Crystal, System, Method, Remark, Thermodynamic threshold energy at 0 K [eV]
gas-phase dissociative electron attachment e⁻ + FeCp(SiH3)(CO)2 → FeCp(CO)2⁻ + SiH3, -, PBE0-D3(BJ)//ωB97X-D3(BJ), not checked against measurements, 1.28
gas-phase dissociative ionization e⁻ + TeH(NMe2) → TeH + NMe2⁺ + 2 e⁻, -, r2SCAN-D4//ωB97X-D3(BJ), "not checked against measurements; a ground state's spin is unsure; the ion is taken intact, though it has a lower isomer", 10.05
the gas-phase dissociative electron attachment e⁻ + tBuI → tBu + I⁻, parent molecule: tert-butyl iodide, PBE0-D3(BJ)//ωB97X-D3(BJ), not checked against measurements, -0.77
gas-phase ion-pair formation e⁻ + Hthd → thd⁺ (rearranged) + H⁻ + e⁻, "parent molecule: 2,2,6,6-tetramethyl-3,5-heptanedione (enol), thd: the neutral radical of the 2,2,6,6-tetramethyl-3,5-heptanedionato ligand", r2SCAN-D4//ωB97X-D3(BJ), not checked against measurements, 9.46
the gas-phase dissociative ionization e⁻ + C2H6 → CH3⁺ + CH3 + 2 e⁻, parent molecule: ethane, ωB97M-V//ωB97X-D3(BJ), -, 13.57
I-atom loss on electron ionization of gaseous RuI2(CO)3 (products: RuI(CO)3⁺ + I + 2 e⁻), -, ωB97M-V//ωB97X-D3(BJ), not checked against measurements, 9.81
gas-phase dissociative electron attachment e⁻ + GeHMeCl2 → GeMeCl2⁻ + H, -, B2GP-PLYP-D3(BJ)//ωB97X-D3(BJ), not checked against measurements, 0.51
gas-phase DEA reaction RhCl2 + e⁻ → RhCl + Cl⁻, -, PBE0-D3(BJ)//ωB97X-D3(BJ), not checked against measurements, -0.30
the gas-phase dissociative electron attachment e⁻ + InCl2(OEt) → InCl(OEt) + Cl⁻, -, PBE0-D3(BJ)//ωB97X-D3(BJ), not checked against measurements, 0.11
electron-impact ion-pair formation from gas-phase GeClBr2 giving GeClBr⁺ and Br⁻, -, ωB97M-V//ωB97X-D3(BJ), not checked against measurements, 7.95
the gas-phase dissociative ionization e⁻ + B(CH2Ph)Cl2 → BCl2 + CH2Ph⁺ + 2 e⁻, -, r2SCAN-D4//ωB97X-D3(BJ), not checked against measurements, 10.90
"OH⁻ formation from gaseous Sc(OH)3 by electron-induced ion-pair dissociation, leaving Sc(OH)2⁺", -, r2SCAN-D4//ωB97X-D3(BJ), not checked against measurements, 9.61
the gas-phase dissociative electron attachment e⁻ + SiMe2Br → SiMe2 + Br⁻, -, ωB97M-V//ωB97X-D3(BJ), not checked against measurements, -0.30
gas-phase electron-impact dissociative ionization NOI + e⁻ → I⁺ + NO + 2e⁻, -, CCSD(T)//ωB97X-D3(BJ), not checked against measurements, 10.86
the gas-phase dissociative electron attachment e⁻ + SnOF → SnF⁻ + O, -, r2SCAN-D4//ωB97X-D3(BJ), not checked against measurements, 2.39
the gas-phase ion-pair formation e⁻ + CFCl3 → CFCl2⁺ + Cl⁻ + e⁻, -, CCSD(T)//ωB97X-D3(BJ), not checked against measurements, 7.87